Computed values

Calculations on a Ru(i) center in 2H-MoS2 with DFT-HSE06 (remark: a lower state may be missing; less sure for a partly filled d or f shell; a charge may not be stable; this method missed its lab check) yield a (−1/−2) level's depth below the conduction band minimum of 0.08 eV.

With PBEsol on HSE06 geometries, we obtain for V(N)-B(Al) in wurtzite AlN (charge +2, spin 1/2, about Cs symmetry, nucleus: Al with 4 N at 1.88 to 1.91 Å, 3.0 Å from the atom with the most spin, mean of 2 alike) a Voronoi spin population of the atom of 0.005 electrons.